DFT results

Fe2TiO5 [C2/c] by optB88-vdW => maximum atom-resolved spin moment 3.698 μB
MgNd₂Ni₂ (100) [P4/mbm], film thickness 3.7 Å by r2SCAN meta-GGA (remark: doubtful: the result may have an error that comes from the set-up or the analysis) => maximum atom-resolved spin moment 3.399 μB
Fe₂TlSnO₆ [R3], As substitutional on Sn, 1 out of 4 by r2SCAN meta-GGA => maximum atom-resolved spin moment 3.895 μB
aluminum oxychloride, neutral Al vacancy defect in a sheet, periodic cell with 24 atoms by r2SCAN meta-GGA => maximum atom-resolved spin moment 0.913 μB